Calculated properties

formula, symmetry, case, theory, remark, result
rhodium silicide, No. 62, zinc substituting for rhodium (Zn_Rh), optB86b-vdW on r2SCAN geometries, not checked against measurements, heat of solution of zinc (references: bulk Zn and bulk Rh) 1.94 eV
alpha-alumina, No. 167, "silicon-zirconium pair (Si_Al–Zr_Al), charge -1, spin 1/2, about C1 symmetry, nucleus: O with 4 Al at 1.88 to 1.97 Å, 3.42 Å from the atom with the most spin", DD-PBE0 on HSE06 geometries, this charge is never the stable one, isotropic hyperfine interaction with the oxygen-17 nucleus -16.3 MHz; anisotropic part b of the ¹⁷O hyperfine interaction (A∥ = a_iso + 2b) -1.44 MHz; oxygen-17 quadrupole coupling constant (QCC) 2.31 MHz; atomic spin population (Voronoi partitioning) 0.021 electrons
alpha-bismuth telluride, -, tungsten interstitial (Wᵢ), hybrid DFT (HSE06), -, "r_min(W–Te), charge state q = +3 2.82 angstrom; r_min(W–Te), charge state q = 0 2.45 angstrom"
adsorbate-free W(110), -, "C atom (bonded to H, 2 C and Ru, and to W of the surface) of intact adsorbed Ru(EtCp)2, coverage 0.88 per nm²", RPBE ΔSCF on r2SCAN+rVV10 geometries, "not checked against measurements; partly dissociated, with a bond stretched by over 18%", "ΔEB(C 1s) after adding the work function Φ of the adsorbate-free surface, relative to C bound to H, 2 C and Ru in gaseous (EtCp)2Ru (1.43, 1.43 and 2.18 Å from its non-H neighbors) -0.74 eV"
niobium trialuminide, No. 139, "zinc substituting for aluminum (Zn_Al), the lowest of the inequivalent sites, rich limits set by the pure elements or spontaneous vacancies, ignoring other compounds", PBEsol on r2SCAN geometries, not checked against measurements, dissolution energy of Zn from bulk Zn (Nb-rich) -0.22 eV; dissolution energy of Zn from bulk Zn (Al-rich) 0.34 eV
H-terminated 4H-SiC(0001) (one H per surface Si atom), -, "etch step (*C)SiF3 + HF(g) → *CH + SiF4(g) (HF breaking the last Si-C back bond; once the site has reacted with 2 HF), 0.98 nm² cell", r2SCAN+rVV10, not checked against measurements; may include the relief of strain in an etched pit; on the hexagonally stacked one of this polytype's two terraces; other bonds change too, energy of reaction for infinitely separated reactants and products -3.09 eV; reaction energy from separated reactants to adsorbed products -3.44 eV; desorption energy of the gas-phase product 0.34 eV
gaseous ZrF3(NH2), -, name: amidotrifluorozirconium, G0W0@ωB97X-D3(BJ)//ωB97X-D3(BJ), not checked against measurements, "BE of occupied level 7 (levels counted from the highest, degeneracies grouped) 17.1 eV; BE of occupied level 8 (levels counted from the highest, degeneracies grouped) 26.6 eV; BE of occupied level 9 (levels counted from the highest, degeneracies grouped) 34.9 eV; BE of occupied level 10 (levels counted from the highest, degeneracies grouped) 35.8 eV; BE of occupied level 11 (levels counted from the highest, degeneracies grouped) 39.1 eV; BE of occupied level 12 (levels counted from the highest, degeneracies grouped) 40.0 eV"
amorphous gallium-zinc oxide (5:1 Ga:Zn), -, "O atom (of a hydroxyl; neighbours Ga at 1.84 Å (which has 4 O), Zn at 2.08 Å (4 O); H at 0.981 Å; 0.98 Å from the defect) at interstitial H (charge +1; as a hydroxyl; nearest metals Ga at 2.4 Å, Zn at 2.5 Å, Ga at 3.0 Å, Ga at 3.1 Å and Ga at 3.2 Å), 1 eV broadening, energy scale calibrated to ZnO's measured peak", r2SCAN with a full core hole, not checked against measurements; a learned potential made the glass, maximum cross-section σ_max of the 1st of 2 O K-edge absorption peaks 1.56 Mb; absolute height of the 2nd of 2 peaks in the oxygen K-edge absorption spectrum 0.57 Mb
"hydroxylated monoclinic ZrO₂(001) with 7.5×10¹⁴ bridging OH/cm², after adsorbing 7.5×10¹⁴ HCl/cm²", -, "removal of one surface atom as H2O(g), 1.07 nm² cell", RPBE//r2SCAN+rVV10, "not checked against measurements; a rebuilt layer, which a real surface needn't reach; an upper bound", "E_removal (easiest site found, any ligands from the surface) 0.76 eV"
anatase titanium dioxide, -, "aluminum substituting for titanium (Al_Ti), net spin 2 μB at charge +1 and 1 μB at charge 0", HISS, "the same atoms are lower as another defect; the carrier changes its orbital on the way; the host also self-traps holes; such barriers missed their lab check, and real ones can be far lower", "activation barrier for capture of a hole at charge 0, Marcus model 0.02 eV"
"NH₂/NH₃-terminated GaN(0001) (3:1, one ligand on every top Ga) after HCl adsorption at 1.0 nm⁻²", -, 1.05 nm² cell, HSE06//r2SCAN+rVV10, "a rebuilt layer, which a real surface needn't reach; the polar slab has an unscreened field", VBM of the upper half of the slab vs. vacuum -6.47 eV; conduction band edge of the slab's upper half on the absolute (vacuum) scale -2.21 eV
(0001) surface of β-Si₃N₄ bearing 6.0 NH₂ and 6.0 NH per square nanometer, -, "band of the Si-N stretch of NH2 bonded to Hf and Si (one mode per cell) at the reacting site after the step N-H* + Hf(NMe2)4 → N-Hf(NMe2)3* + HNMe2, 1.5 nm² cell", r2SCAN+rVV10, such values missed their lab check in r2SCAN+rVV10; the product may have lower forms, vibrational frequency in the harmonic approximation 792 cm⁻¹; harmonic frequency ω of the deuterated analog (D for H) 770 cm⁻¹
gaseous Sr(O2CH)2, -, name: bis(formato)strontium, binary-encounter-Bethe (BEB) theory on Hartree-Fock orbitals with an ωB97M-V threshold, not checked against measurements, electron-impact ionisation rate coefficient for Maxwellian electrons at kT = 2 eV 1.4e-16 m³/s; electron-impact ionisation rate coefficient for Maxwellian electrons at kT = 3 eV 1.4e-15 m³/s
clean (100) surface of germanium with p(2×2) ordering of buckled dimers, -, "surface Ge atom (bonded to 2 Ge, and to Mo of the adsorbate; 0.1 Å below the adsorbate-free surface's top heavy atom) beside the adsorbed product of the step MoO2Cl* → MoO2* + Cl* (earlier: MoO2Cl2 dissociates at its bond to Cl), coverage 0.78 per nm²", r2SCAN ΔSCF on r2SCAN+rVV10 geometries, "its lab check passed, but had no case like this; a 3p hole stands in for the 3d one; the product may have lower forms", "Ge 3d5/2 core ionization energy (relative to the vacuum level of the surface with no adsorbate, calibrated using one experimental peak) 33.73 eV; Ge 3d5/2 core-level shift with respect to the substrate line -0.07 eV; initial-state part of BE(Ge 3d5/2) − BE(substrate Ge 3d5/2) -0.09 eV; final-state contribution to the Ge 3d5/2 core-level shift relative to the substrate peak 0.02 eV"
"thermal ALD of Ni2Al3 on Al-terminated Ni2Al3(10-11) from Ni(tmeda)Cl2, then AlCl3, then H2", -, "doses: 10 Pa for 2 s then 100 Pa for 10 s then 100 Pa for 10 s, with 5 s purges, tmeda: tetramethylethylenediamine", a mean-field microkinetic model on RPBE//rev-vdW-DF2 (worse than guessing on published processes), "this model missed its lab check; the precursor already loosens a ligand as it lands; the model has no sink for the precursor's carbon, so any that stays limits growth; the precursor may be bound too weakly, as this method favours another spin; no growth of Ni2Al3; that may be false, as this functional puts deposition too far uphill", net number of Al atoms deposited per unit area per cycle at 100 °C 0.00 atoms/nm²; net number of Ni atoms deposited per unit area per cycle at 100 °C 0.00 atoms/nm²; net number of Al atoms deposited per unit area per cycle at 200 °C 0.00 atoms/nm²; net number of Ni atoms deposited per unit area per cycle at 200 °C 0.00 atoms/nm²; net number of Al atoms deposited per unit area per cycle at 300 °C 0.00 atoms/nm²; net number of Ni atoms deposited per unit area per cycle at 300 °C 0.00 atoms/nm²
zinc-blende InP, F-43m, "P on In's site next to P on In's site, charge +2, Cs symmetry, local vibrational mode: the 5th highest of 12 found about its light atoms", DFT (r2SCAN), "the defect has a further local mode, which wasn't calculated; further local modes may be missing; may depend on the cell's size and k-points", kinetic-energy share of the mode on the defect's P lying farther from its nearest P neighbour 0.36; fraction of the mode's kinetic energy on one P atom 2.29 Å from the defect P (larger fraction of 2 such atoms) 0.18; E_kin(atom)/E_kin(mode) for P at 2.29 Å from the defect P (smaller ratio of 2 such atoms) 0.17; fraction of the mode's kinetic energy on the defect P whose nearest-P distance is the shorter 0.12; fraction of the mode's kinetic energy on one P atom 2.25 Å from the defect P atom 0.04; fraction of the mode's kinetic energy on one P atom 2.28 Å from the defect P (larger fraction of 2 such atoms) 0.04